Computed values

Cd2HgZnS4 [R3m], +3% uniaxial strain along [1-100], other dimensions held
functional: DSH+SOC
computed minimum vertical band gap: 1.842 eV

ScAlPAs [R3m], -0.5% biaxial strain in the (11-20) plane
functional: r2SCAN+D3(BJ)-ATM
computed minimum vertical band gap: 1.788 eV

AgMgRhH6 [F-43m], on the lattice of NaMgRhH6
functional: DFT-HSE06
computed minimum vertical band gap: 4.486 eV

YAgSn2S4 [P2/m]
functional: RS-DDH
computed minimum vertical band gap: 1.265 eV

ZrTeHI [R3m]
functional: DD-RSH-CAM
computed minimum vertical band gap: 2.473 eV

CsAgTe [P4/nmm]
functional: DFT-HSE06
computed minimum vertical band gap: 1.771 eV

β-Y2Si2O7, +2% biaxial strain in the (001) plane, other dimensions held
functional: optB88-vdW
computed minimum vertical band gap: 4.631 eV

Ge2Te5 [C2/m]
functional: r2SCANh
computed minimum vertical band gap: 0.720 eV